Simulation summary

Calculations on Sb incorporated on the Sn sublattice (Sb(Sn)) in orthorhombic ordered Si0.5Sn0.5 [Pmma, orthorhombic] (1/16 substitution) with DFT-PBE yield a unit-cell parameter a of 4.257 Å, a length of lattice vector b of 4.286 Å, a length of lattice vector c of 6.093 Å, a mean dopant-site bond length (CN = 4) of 2.757 Å and a lattice volume change on a per-atom basis of 0.305 %. Calculations on the (100) surface of Ru2GaP [P21] (9.5 Å film) with DFT-PBE yield a surface energy γ of 1.89 J/m2.